Computed values

Ni2Si (Pnma), Cr migration by the vacancy mechanism, on Ni's site, paired with a vacancy of Ni, axes b < a < c / RPBE on r2SCAN geometries (remark: not checked against measurements; activation energies built on it missed their lab check) / E$_m$ along [010]: 1.37 eV / upper bound on the migration barrier within the (100) plane: 1.60 eV / upper limit on the migration energy for diffusion in all three dimensions: 1.66 eV / peak energy of the highest impurity–vacancy exchange step, measured from the most strongly bound impurity–vacancy pair: 1.07 eV
SiO$_2$ film on (1-100)-oriented 4H-SiC, Si atom (bonded to 3 C at 1.87 to 1.93 Å and 1 Si at 2.51 Å; 1.9 Å from the defect's centre; 5.4 Å into the 4H-SiC from the interface) at a C vacancy (charge -2; 5.6 Å into the 4H-SiC from the interface) in a stack / PBEsol ΔSCF on HSE06 geometries (remark: atoms' shifts narrowly missed their lab check; one small model of the interface; the frozen core made Si's shifts 12% too large in test molecules) / shift in the silicon 2p core-electron binding energy from its mean inside the pristine 4H-SiC: -1.71 eV / silicon 2p chemical shift excluding final-state screening, referred to the average photoemission line inside the defect-free SiC (4H polytype): -1.39 eV / Si 2p CLS, final-state part (ref. mean line inside defect-free 4H-SiC): -0.32 eV
excess nitrogen atom in a-Al$_{60}$Ti$_{40}$, in one cell, at the most stable site, with nearby atoms Ti 1.98, Ti 2.00, Al 2.10, Ti 2.10, Ti 2.15, Ti 2.18 Å away, without zero-point energy / DFT (r2SCAN) (remark: not checked against measurements; a learned potential made the glass) / solution energy E$_{sol}$ at the lowest-energy site (per atom, referenced to N$_2$ gas): -3.07 eV
a-GaZnO (Ga:Zn = 1:5), Zn atom (bonded to 4 O; 3.53 Å from the defect) at interstitial H (charge -1; as H on metal; nearest metals Zn at 1.6 Å, Zn at 1.7 Å, Zn at 2.4 Å, Zn at 2.4 Å and Zn at 3.0 Å) / DFT (r2SCAN) (remark: such values missed their lab check; a learned potential made the glass; usually not the lowest form at this charge) / zinc-67 quadrupolar coupling C_Q: 12.7 MHz / η$_Q$: 0.48
an extra Tl atom in porous organosilicate glass (SiCOH) with two methyl groups to three Si, mean over cells' lowest sites / HSE06 on r2SCAN geometries (remark: not checked against measurements; the glass is a bond-switching model) / (+1/0) thermodynamic transition level above the valence band edge: 5.01 eV
product complex (PC) for the ligand exchange TaH(CH$_3$)$_3$Cl(g) + SiH$_4$(g) → TaH$_2$(CH$_3$)$_3$(g) + SiH$_3$Cl(g), in the singlet electronic state / ωB97X-D3(BJ) / length of the Ta–Cl bond that is cleaved in the reaction: 3.97 Å / bond order (Mayer) of the Ta–Cl bond broken on going from reactants to products: 0.06 / length of the Si–H bond that is cleaved in the reaction: 1.74 Å / bond order (Mayer) of the Si–H bond broken on going from reactants to products: 0.34 / d(Ta–H) for the bond formed by the reaction: 1.81 Å / MBO of the Ta–H bond that forms in the reaction: 0.59
amorphous In-Ga-Zn oxide (In:Ga:Zn = 5:1:6), O atom (bonded to 1 In and 3 Zn at 1.95 to 2.14 Å), defect-free, quenched sample 5 / r2SCAN with semicore states (remark: such values missed their lab check; a learned potential made the glass) / ¹⁷O quadrupolar coupling constant C_Q: -1.89 MHz
OsSi (Pm-3m), freestanding 0.83 nm thick membrane with (110) surface orientation, made, 4-monolayer film, J ∥ [1-10], 300 K / RPBE on rescaled r2SCAN geometries (remark: not checked against measurements) / ballistic conductance per unit width: 6.68 G₀/nm / Sharvin conductance per unit cross section G$_{Sh}$/A: 0.616 ×10¹⁵ S/m² / ballistic conductance per unit area relative to bulk: 1.28 / conductivity relative to bulk at the same constant relaxation time: 0.722
added La atom in a-La$_2$Si$_2$O$_7$, q = +3, mean over supercells / r2SCAN+rVV10 on r2SCAN geometries (remark: not checked against measurements; a learned potential made the glass) / effective migration barrier over 10 Å, measured from the lowest site: 4.31 eV
monoclinic HfO2 (P21/c), La on Hf's site next to Zr on Hf's site, net spin 1 μB at charge 0 and 0 μB at charge -1 / HISS (remark: such values missed their lab check) / energy released on relaxing charge state 0 from the equilibrium geometry of charge state -1 to its own: 1.29 eV / dimensionless Huang–Rhys coupling constant S for the defect relaxing in charge state 0 from its charge -1 geometry: 39 / accepting-mode phonon energy ħΩ for charge state 0, along the 0/-1 configuration coordinate: 28 meV / energy released on relaxing charge state -1 from the equilibrium geometry of charge state 0 to its own: 1.73 eV / dimensionless Huang–Rhys coupling constant S for the defect relaxing in charge state -1 from its charge 0 geometry: 52 / accepting-mode phonon energy ħΩ for charge state -1, along the 0/-1 configuration coordinate: 30 meV
YCoGe2 (Cmcm), (111) top surface, current in that plane and perpendicular to [10-1], single crystal with fully diffuse surfaces / r2SCAN + a Boltzmann size-effect model (remark: not checked against measurements; its bulk resistivity comes from a calculation that missed its lab check) / electrical resistivity at T = 295 K for a square cross-section interconnect line with 5 nm width: 161 μΩ-cm / electrical resistivity at T = 295 K for a square cross-section interconnect line with 10 nm width: 106 μΩ-cm / electrical resistivity at T = 295 K for a square cross-section interconnect line with 20 nm width: 79.4 μΩ-cm
Zn2SnO4 (P4122) with Sb on 6.25% of the Zn sites (1.5×10²¹ cm⁻³), periodic array of neutral dopants, site beside 4 O, at the undoped r2SCAN lattice, site symmetry 2, no spin-orbit coupling / LAK on r2SCAN geometries (remark: not checked against measurements) / shift of the valence band maximum on doping, referenced to the host atomic cores: -0.056 eV / band-unfolding weight of the VBM state: 95 % / percentage contribution of antimony to the valence band maximum (VBM): 0.1 % / CBM energy of the doped crystal relative to the pristine CBM, after alignment at the host cores: 0.562 eV / unfolded spectral weight of the conduction band minimum: 61 % / Sb character at the bottom of the conduction band: 11 %
a-InGaZnO (In:Ga:Zn = 3:2:1), In atom (neighbours O at 2.13, 2.17, 2.17 and 2.22 Å; H at 1.79 Å; nearest metal In at 3.25 Å; 1.79 Å from the defect) at an O vacancy holding one H (charge -1; as H on metal; the missing O was bonded to 2 In, 1 Ga and 1 Zn; nearest metals Ga at 2.1 Å, In at 2.1 Å, Zn at 2.5 Å, In at 2.5 Å and In at 3.6 Å) / LAK on r2SCAN geometries (remark: such values missed their lab check, which had only other elements; a learned potential made the glass; metals trap two of the electrons, and in HSE06 such forms are almost never as stable as charge +1; includes a lasting rearrangement of the glass) / ¹¹⁵In nuclear quadrupole coupling constant (C_Q): 360 MHz / η$_Q$: 0.62
IrCl(CO)$_3$ + H$_2$O$_2$ → Ir(OOH)(CO)$_3$ + HCl (gas-phase protonolysis) / PW6B95-D3(BJ)//ωB97X-D3(BJ) (remark: the same calculation in ωB97M-V missed its lab check on transition metals' reaction enthalpies) / enthalpy of reaction at 298 K: 71.2 kJ/mol
a-GaZnO (Ga:Zn = 1:1), Zn atom (neighbours O at 1.92, 2.09 and 2.27 Å; nearest metal Zn at 2.65 Å; 3.43 Å from the defect) with the most spin in its sphere at an O vacancy holding one H (charge 0; as H on metal; the missing O was bonded to 2 Ga and 1 Zn; nearest metals Ga at 1.9 Å, Ga at 2.0 Å, Zn at 3.4 Å, Ga at 3.7 Å and Ga at 3.7 Å) / LAK on r2SCAN geometries (remark: a learned potential made the glass; this form is never the stable one in HSE06) / site-projected s spin magnetisation (PAW sphere): 0.165 electrons / p-orbital spin population in the atom's PAW sphere: 0.080 electrons / on-site d spin population (PAW sphere): -0.015 electrons
reaction 7/3 Al(C2H5)3(g) + RuCl4(g) → RuAl(s) + 4/3 AlCl3(g) + 7 C2H4(g) + 7/2 H2(g) / RPBE//rev-vdW-DF2 (remark: this method missed its lab check, putting depositions too far uphill) / ΔE$_{el}$ for the reaction: -1.44 eV / reaction free energy at 200 °C with each gas at 1 bar: -7.54 eV / reaction free energy at 300 °C with each gas at 1 bar: -8.60 eV / reaction free energy at 400 °C with each gas at 1 bar: -9.65 eV
a-InGaZnO (In:Ga:Zn = 1:3:6), Zn atom (neighbours O at 1.93, 2.00 and 2.05 Å; H at 1.66 Å; nearest metal Zn at 2.92 Å; 1.66 Å from the defect) at an O vacancy holding two H (charge 0; as two H on metals; the missing O was bonded to 4 Zn; nearest metals Zn at 1.8 Å, Zn at 2.1 Å, Zn at 2.4 Å, Zn at 2.8 Å and Ga at 3.4 Å) / r2SCAN ΔSCF (remark: not checked against measurements; a learned potential made the glass) / Zn 2p core-level binding energy shift relative to the Zn average in the defect-free film: 0.25 eV
TiN(100) with Zn in place of one Ti atom 2.2 Å below the surface / rev-vdW-DF2 (remark: this method missed its lab check on pure metals) / E$_{sub}$ (Zn replacing Ti, solid Zn and Ti as references): 4.13 eV / segregation energy relative to the equivalent site 4.2 Å below the surface (negative if this site is favored): -0.10 eV
beta-Ga$_2$O$_3$ (C2/m), Zn substitutional on Ga next to an Al substitutional on Ga, charge 0, spin 1/2, on the Ga site with 4 O at a mean 1.84 Å and the Ga site with 6 O at a mean 2.00 Å, about C1 symmetry, nucleus: Zn with 4 O at 1.89 to 2.03 Å, part of the defect, 2.03 Å from the atom with the most spin / DD-PBE0 on HSE06 geometries / C$_Q$(⁶⁷Zn): 28.2 MHz / net spin within the atom's Voronoi cell: 0.002 electrons
β-Ga$_2$O$_3$ (C2/m) containing Ta_Ga defects at 9.5×10²⁰ cm⁻³ (2.5% of all Ga sites), neutral dopant in a periodic supercell, site coordinated by 6 O, undoped r2SCAN lattice parameters, C$_s$ site symmetry, without SOC / LAK on r2SCAN geometries (remark: the same calculation in HSE06 missed its lab check) / calculated Δ(E$_C$ − E$_V$) on doping for the host-like band edges: 0.020 eV
Ru(0001) slab with an ordered (2×2) overlayer of O adatoms in threefold hcp positions (¼ monolayer), C atom (in C6H5S; bonded to H and 2 C, and to Ru of the surface; C-C 1.41 to 1.44 Å, C-surface Ru 2.36 Å) of reacted PhSH (split into C6H5S (on O and Ru) and H (on Ru)), at a coverage of 0.99/nm² / r2SCAN ΔSCF on r2SCAN+rVV10 geometries (remark: not checked against measurements; other products may be lower) / core-level C 1s binding-energy shift (relative to C bonded to H and 2 C in gaseous PhSH, C-C 1.39 to 1.40 Å, after adding the adsorbate-free surface's work function): -0.71 eV / initial-state part of the C 1s shift (relative to C bonded to H and 2 C in gaseous PhSH, C-C 1.39 to 1.40 Å, after adding the adsorbate-free surface's work function): 2.01 eV / final-state (screening) part of the C 1s shift (relative to C bonded to H and 2 C in gaseous PhSH, C-C 1.39 to 1.40 Å, after adding the adsorbate-free surface's work function): -2.72 eV
amorphous In-Zn oxide (In:Zn = 1:1), O atom (bonded to 3 In and 1 Zn at 2.02 to 2.37 Å), defect-free, quenched sample 6 / LAK on r2SCAN geometries (remark: such values missed their lab check; a learned potential made the glass) / ¹⁷O quadrupolar coupling constant C_Q: 3.03 MHz
CuAl$_2$ (I4/mcm), O-S interstitial pair, θ-phase supercell with 96 sites, d(O–S) = 4.91 Å, no host neighbors in common, O–Al CN = 4, S–Al CN = 4 / DFT (r2SCAN) / change in relaxation volume upon pair formation: 0.9 Å3 / largest shift in position of any host atom: 0.55 Å / shortest O-Al interatomic distance: 1.87 Å / shortest S-Al interatomic distance: 2.27 Å
protonolysis reaction WBr5(g) + CH3OH(g) → W(CH3O)Br4(g) + HBr(g) / PBE0-D3(BJ)//ωB97X-D3(BJ) (remark: the same calculation in ωB97M-V missed its lab check on activation energies; strong spin-orbit coupling is left out) / ΔH‡(298 K) relative to separated reactants on the doublet surface: -6.5 kJ/mol
Si(111) slab with every first-layer Si terminated by a single OH, O atom (in Cl2MoO2; bonded to Mo, and to 2 Si of the surface) of reacted MoO2Cl2 (split into Cl2MoO (on O) and O (on Si)), at a coverage of 0.87/nm² / r2SCAN ΔSCF on r2SCAN+rVV10 geometries (remark: not checked against measurements; an idealized termination; other products may be lower) / ΔBE(O 1s) vs. O bonded to Mo in MoO$_2$Cl$_2$(g): -2.31 eV / initial-state component of the O 1s binding energy shift with respect to O bound to Mo in gaseous MoO$_2$Cl$_2$: -0.98 eV / final-state term of ΔBE(O 1s) vs. gas-phase MoO$_2$Cl$_2$ (reference O bonded to Mo): -1.33 eV
bare Rh(111), C atom (in CH3S; bonded to 3 H and S) of reacted MeSH (split into CH3S (on Rh) and H (on Rh)), coverage 1.01 per nm² / r2SCAN ΔSCF on r2SCAN+rVV10 geometries (remark: not checked against measurements; other products may be lower) / core-level C 1s binding-energy shift (relative to C bonded to 3 H and S in gaseous MeSH, after adding the adsorbate-free surface's work function): -1.52 eV / initial-state part of the C 1s shift (relative to C bonded to 3 H and S in gaseous MeSH, after adding the adsorbate-free surface's work function): 1.41 eV / final-state (screening) part of the C 1s shift (relative to C bonded to 3 H and S in gaseous MeSH, after adding the adsorbate-free surface's work function): -2.93 eV
N vacancy with added H near the interface of Si$_3$N$_4$ on the polar faces of Al$_{0.25}$Ga$_{0.75}$N, 1.4 Å from interface 1 on the Al$_{0.25}$Ga$_{0.75}$N side, metal-face Al$_{0.25}$Ga$_{0.75}$N(0001) in contact with Si$_3$N$_4$ / hybrid DFT (HSE06) (remark: one site in one model; not checked against measurements) / energy released on binding a free H atom, with the defect in charge state 0 both before and after: 2.32 eV / energy released on binding a free H atom, with the defect in charge state -1 both before and after: 1.67 eV / hydrogen binding energy referenced to the isolated atom in the n-type limit (Fermi energy at the CBM of Al$_{0.25}$Ga$_{0.75}$N, positive if favorable): 2.08 eV
CdTe (F-43m), fully relaxed (001)[100] shear deformation / DFT (r2SCAN) (remark: this method missed its lab check) / ideal shear strength (first maximum of the true stress): 5.06 GPa / ratio of ideal shear strength to shear modulus: 0.253
a-InGaZnO (In:Ga:Zn = 1:2:1), Ga atom (bonded to 4 O; 3.97 Å from the defect) at interstitial H (charge -1; as H on metal; nearest metals Ga at 1.7 Å, In at 2.1 Å, Zn at 3.5 Å, Ga at 3.6 Å and Ga at 3.8 Å) / LAK on r2SCAN geometries (remark: such values missed their lab check; a learned potential made the glass; usually not the lowest form at this charge; includes a lasting rearrangement of the glass) / C_Q (e²qQ/h) of ⁷¹Ga: -11.3 MHz
(101) face of alpha-cristobalite SiO$_2$ carrying 4.9 hydroxyls per square nanometre as single silanols, surface O atom (bonded to Si, and to Hf of the adsorbate; 0.3 Å below the adsorbate-free surface's top heavy atom) beside the adsorbed product of the step O-Hf(NEtMe)3* + AcOH → O-Hf(NEtMe)2(OAc)* + HNEtMe (earlier: Hf(NEtMe)4 binds at O-H and loses NEtMe as HNEtMe), at a coverage of 0.61/nm² / r2SCAN+rVV10 (remark: the product may have lower forms) / d(O–Si): 1.59 Å / surface–adsorbate O–Hf bond length: 1.99 Å
amorphous In-Ga oxide (In:Ga = 1:5), O atom (bonded to 2 In and 2 Ga; 3.28 Å from the defect) at an O vacancy (charge 0; the missing O was bonded to 3 Ga; nearest metals Ga at 1.4 Å, Ga at 1.8 Å, Ga at 2.2 Å, Ga at 3.4 Å and Ga at 3.4 Å) / DFT (r2SCAN) (remark: not checked against measurements; a learned potential made the glass; with the core hole its sign may differ) / O 1s binding energy shift without final-state effects, relative to the O average in the defect-free film: -0.17 eV / initial-state chemical shift of the O 1s XPS binding energy from the same atom's defect-free value: -0.08 eV
AlN, layered hexagonal, buckling suppressed by constraint, cation-site dopants Li (8.33%) and P (8.33%), 0 GPa, Al$_{40}$Li$_4$P$_4$N$_{48}$ quasirandom supercell, single configuration / r2SCAN+rVV10 / volume per cation: 19.21 Å3 / axial ratio: 1.251